We ran r²SCAN+SOC on Na substituting for Sr in SrPd2Ga5 (Immm) (1 in 4) and found that its density of states N(E) averaged over approximately E_F ± 0.4 eV is 0.308 states/eV per atom.
When substitutional Sc on the Al site (ScAl) (site 1 of 2) in D022 titanium trialuminide (1 in 27) is calculated with r²SCAN+SOC, the density of states N(E) averaged over approximately E_F ± 0.4 eV is 0.473 states/eV per atom.
We ran optPBE-vdW on a neutral Nb-on-Ga antisite defect (NbGa) in rhombohedral Nb3Ru4Ga (#166) (32-atom cell) and found that its density of states N(E) averaged over approximately E_F ± 0.4 eV is 0.837 states/eV per atom.
We ran HSE12s on orthorhombic Sc5Co2Ag (#69) and found that its density of states N(E) averaged over approximately E_F ± 0.4 eV is 0.770 states/eV per atom.
We ran rev-vdW-DF2 on substitutional Ga on the Zn site (GaZn) in hexagonal ZnC (#194) (25% Ga) and found that its density of states N(E) averaged over approximately E_F ± 0.4 eV is 0.157 states/eV per atom.
When a neutral Ca-on-La antisite defect (CaLa) in tetragonal CaLaY2Ru (#123) (30-atom cell) is calculated with BEEF-vdW, the density of states N(E) averaged over approximately E_F ± 0.4 eV is 1.014 states/eV per atom.
We ran LDA on monoclinic YAuBi2 (#12) and found that its density of states N(E) averaged over approximately E_F ± 0.4 eV is 0.415 states/eV per atom.
When orthorhombic Ta3NbIr5 (#44) is calculated with PBEsol, the density of states N(E) averaged over approximately E_F ± 0.4 eV is 0.654 states/eV per atom and the ΔH_mix relative to Ta4Ir5 (I4/mmm) and Nb4Ir5 (I4/mmm) is -0.514 meV/atom.